Calculations on trigonal MgMnO6Te in P-31c, no. 163 with r2SCAN + SOC yield a Mn orbital magnetic moment (spin quantization axis along [−0.03 0 1]) of -0.014 μB and a Mn orbital magnetic moment (spin quantization axis along [1 0 0.01]) of -0.013 μB.

Calculations on MnFeZn2 in I4/mmm with r2SCAN + SOC yield a local orbital moment on Mn for spin quantisation along the c axis of 0.011 μB, a local orbital moment on Fe for spin quantisation along the c axis of 0.053 μB, a local orbital moment on Zn for spin quantisation along the c axis of -0.002 μB, a Mn orbital moment for magnetization along the a axis of 0.007 μB, a Fe orbital moment for magnetization along the a axis of 0.054 μB and a Zn orbital moment for magnetization along the a axis of -0.003 μB.

Calculations on tetragonal FeVW in P4/nmm, no. 129 with r2SCAN + SOC yield a local orbital moment on W for spin quantisation along the c axis of 0.005 μB, a local orbital moment on Fe for spin quantisation along the c axis of 0.056 μB, a W orbital moment for magnetization along the a axis of -0.010 μB and a Fe orbital moment for magnetization along the a axis of 0.069 μB.

With r2SCAN + SOC, we obtain for tetragonal Co9Ge4La in I4/mcm, no. 140 a local orbital moment on La for spin quantisation along the c axis of -0.008 μB and a La orbital moment for magnetization along the a axis of -0.014 μB.

Calculations on tetragonal FeRu3Ta4 in I4/mmm, no. 139 with r2SCAN + SOC yield an orbital moment μ_L of Ta with magnetisation parallel to [110] of 0.012 μB and an orbital moment μ_L of Fe with magnetisation parallel to [110] of 0.076 μB.

Calculations on tetragonal AlMn2Ta in P4/mmm, no. 123 with r2SCAN + SOC yield a local orbital moment on Mn for spin quantisation along the c axis of 0.009 μB, a local orbital moment on Ta for spin quantisation along the c axis of -0.034 μB and a Mn orbital moment for magnetization along the a axis of 0.014 μB.

With r2SCAN + SOC, we obtain for tetragonal GePt5V in P4/mmm, no. 123 a local orbital moment on Ge for spin quantisation along the c axis of -0.003 μB and a Ge orbital moment for magnetization along the a axis of 0.000 μB.

Calculations on Ba4Bi2N in I4/mmm with r2SCAN + SOC yield a local orbital moment on N for spin quantisation along the c axis of -0.021 μB and a N orbital moment for magnetization along the a axis of -0.005 μB.

With r2SCAN + SOC, we obtain for tetragonal Ag2AuMn in I4/mmm, no. 139 a Mn orbital moment for magnetization along the a axis of -0.002 μB, a Mn orbital magnetic moment (spin quantization axis along [0 0.93 1]) of -0.016 μB, an Ag orbital magnetic moment (spin quantization axis along [0 0.93 1]) of 0.004 μB and an Au orbital magnetic moment (spin quantization axis along [0 0.93 1]) of 0.027 μB.

Calculations on hexagonal Fe3Si2Sr in P6_3/mmc, no. 194 with r2SCAN + SOC yield a local orbital moment on Sr for spin quantisation along the c axis of -0.001 μB, a local orbital moment on Si for spin quantisation along the c axis of -0.002 μB, a Sr orbital moment for magnetization along the a axis of -0.004 μB and a Si orbital moment for magnetization along the a axis of 0.000 μB.

With r2SCAN + SOC, we obtain for triclinic FMnP in P-1, no. 2 a Mn orbital magnetic moment (spin quantization axis along [1 0.44 −0.34]) of 0.004 μB and a Mn orbital magnetic moment (spin quantization axis along [−0.92 1 −0.33]) of 0.003 μB.

With r2SCAN + SOC, we obtain for rhombohedral MnV3 in R-3m, no. 166 a local orbital moment on Mn for spin quantisation along the c axis of 0.009 μB and a Mn orbital moment for magnetization along the a axis of 0.007 μB.